Computed values

Within DFT (PBEsol), the (100) Al6Ni2TaTi3 surface (P2/m, #10) (13.5 Å slab) is found to have a density of states within about 0.2 eV of the Fermi level of 0.781 states/eV per atom.
Within DFT (r2SCAN), the (10-10) ZrN surface (P6_3/mmc, #194) (5.5 Å slab) is found to have a density of states within about 0.2 eV of the Fermi level of 0.231 states/eV per atom.
B1 HfN was studied in r2SCAN+SOC, where its density of states within about 0.2 eV of the Fermi level equals 0.286 states/eV per atom and its mean Fermi velocity equals 11.22 10⁵ m/s.
Within DFT (PBEsol), B19′ TiNi is found to have a density of states within about 0.2 eV of the Fermi level of 0.761 states/eV per atom and a mean Fermi velocity of 2.071 10⁵ m/s.
A 2D sheet of NbHfSe4 (P2/m, #10) (1 layer thick) was studied in LDA (VWN) (remark: doubtful), where its density of states within about 0.2 eV of the Fermi level equals 0.468 states/eV per atom.
Within DFT (PBEsol), the (10-10) surface of Nb2CN (R-3m) (5.4 Å film) is found to have a density of states within about 0.2 eV of the Fermi level of 0.454 states/eV per atom.
Within DFT (r2SCAN), the (11-20) MoTaC2 surface (P-6m2, #187) (4.4 Å slab) is found to have a density of states within about 0.2 eV of the Fermi level of 0.568 states/eV per atom.
Within DFT (PBEsol), the (11-20) surface of WMoN2 (P3m1) (8.7 Å film) is found to have a density of states within about 0.2 eV of the Fermi level of 0.558 states/eV per atom.